Simulation summary

hexagonal ordered Ta0.5Nb0.5N (P-6m2), (11-20) slab, 7.4 Å thick layer by PBE → work function φ 4.08 eV